First-principles data

HSEsol gives tetragonal K2CuRhCl6 (P4/mnc) a volume of 22 Å³/atom. r2SCAN meta-GGA gives tetragonal CsIr2GeSi (I4mm) a net magnetic moment of 0.0 μB/atom. GGA-PBE gives CaLaRu4 (F-43m) a net magnetic moment of 0.2 μB/atom. r2SCAN meta-GGA predicts that BaMnS2 (Pnma) has a volume of 25 Å³/atom. HSE06+D3 predicts that Hg3AsSe4Br (P63mc) has a formation energy of -0.3 eV/atom. r²SCAN+rVV10 gives monoclinic CsAgAu2S2 (C2/m) a net magnetic moment of 0.0 μB/atom. r2SCAN meta-GGA gives tetragonal Cs2KOsO6 (P4mm) a density of 4.90 g/cm³, an energy above competing phases of 96 meV/atom and a cohesive energy of 4.12 eV/atom. HSE06 hybrid DFT gives orthorhombic AgMgAlF6 (Imma) a computed band gap of 5.0 eV. r²SCAN+U predicts that monoclinic Sr3Co2O6 (C2/m) has a density of 5.29 g/cm³ and an energy above competing phases of 4 meV/atom. r2SCAN meta-GGA predicts that monoclinic Cu2HgPdO4 (C2) has a density of 8.22 g/cm³ and a cohesive energy of 3.53 eV/atom. r2SCAN meta-GGA predicts that tetragonal Cu2ZnTiSe4 (I-42m) has a volume of 22 Å³/atom. r2SCAN meta-GGA predicts that spinel LiCrGeO4 (Imma) has a computed least direct gap of 2.46 eV. r2SCAN meta-GGA gives monoclinic La(CN2)F (P21/m) a volume of 13 Å³/atom. r²SCAN+U predicts that rhombohedral FeInF6 (R-3) has a volume of 14 Å³/atom. r2SCAN meta-GGA predicts that rhombohedral NiPtF6 (R-3) has a largest atomic moment of 1.70 μB, a magnetisation of 0.25 T and a lead of parallel spins over the best other order of 2 meV per magnetic atom. In experiments on it, the saturation moment per atom is 0.136 μB (LiSbF6 type, 4.2 K, magnetization vs 1/H). r2SCAN meta-GGA gives CsSn (I-4) a formation energy of -0.4 eV/atom. HSE06 hybrid DFT gives orthorhombic CdVO3 (Cmcm) a computed least direct gap of 3.34 eV. r²SCAN+U predicts that orthorhombic Rb2CrO3 (Cmcm) has a net magnetic moment of 0.0 μB/atom. r2SCAN meta-GGA gives K2Cu8S7 (P3m1) a density of 4.43 g/cm³, an energy above competing phases of 31 meV/atom, a cohesive energy of 3.64 eV/atom and a states at Fermi level of 0.57 per eV per atom. vdW-DF-cx gives rhombohedral BaGe2Br6 (R3) a computed band gap of 1.6 eV. r²SCAN+rVV10 gives Mn2WO6 (P42/mnm) a computed least direct gap of 1.02 eV. GGA-PBE gives hexagonal KCr3Se3 (P63/m) a density of 4.78 g/cm³, an energy above competing phases of -53 meV/atom, a cohesive energy of 3.68 eV/atom and a states at Fermi level of 0.15 per eV per atom. r2SCAN meta-GGA gives hexagonal ThPdSn (P63mc) a net magnetic moment of 0.0 μB/atom. r²SCAN+U predicts that rhombohedral CsCr(CO3)2 (R-3) has a density of 3.68 g/cm³ and an energy above competing phases of -70 meV/atom.